First-principles data

We ran G0W0@ωB97X-D3(BJ)//ωB97X-D3(BJ) on gaseous Ru(CO)(tBu-dad) (name: carbonyl(1,4-di-tert-butyl-1,4-diazabutadiene)ruthenium) (remark: not checked against measurements; a ground state's spin is unsure) and found that its EB of occupied level 31 (numbered from the HOMO, degenerate levels grouped) is 27.3 eV, its EB of occupied level 32 (numbered from the HOMO, degenerate levels grouped) is 28.1 eV and its EB of occupied level 33 (numbered from the HOMO, degenerate levels grouped) is 32.8 eV.